Computed values

Within RPBE on r2SCAN+rVV10 geometries, an MFM capacitor at V = 0 (film: Pca21 Hf0.5Zr0.5O2 (001), both electrodes: TiN (111) with Ti termination) (8 cation planes thick, ordered alloy, rock-salt TiN strained to fit the film, abrupt single-domain model, polarization counted from cubic fluorite, polarized from bottom to top, with one O vacancy between cation planes 7 and 8 from the bottom, on a site that is threefold in the bulk, one per 79 Å², neutral cell) (remark: not checked against measurements; the film became distorted at an interface) is found to have a vacancy formation energy E_f (O2 reference at 0 K, no correction) of 4.83 eV.
a short-circuited Ru(0001)/Hf0.5Zr0.5O2(111)/Ru(0001) capacitor with a polar Pca2_1 film (6 cation planes thick, ordered alloy, hcp Ru strained to fit the film, abrupt single-domain model, polarization counted from cubic fluorite, polarized from bottom to top, with one O vacancy just under cation plane 2 from the bottom (by its place in the cubic fluorite), on a site that is fourfold in the bulk, one per 45 Å², neutral cell) was studied in LDA on r2SCAN+rVV10 geometries (remark: not checked against measurements), where its vacancy formation energy E_f (O2 reference at 0 K, no correction) equals 6.31 eV.
a short-circuited Mo(110)/Hf0.5Zr0.5O2(001)/Mo(110) capacitor with a polar Pca2_1 film (8 cation planes thick, ordered alloy, bcc Mo strained to fit the film, abrupt single-domain model, polarization counted from cubic fluorite, polarized from bottom to top, with one O vacancy between cation planes 6 and 7 from the bottom, on a site that is threefold in the bulk, one per 79 Å², neutral cell) was studied in RPBE on r2SCAN+rVV10 geometries (remark: not checked against measurements), where its vacancy formation energy E_f (O2 reference at 0 K, no correction) equals 5.88 eV.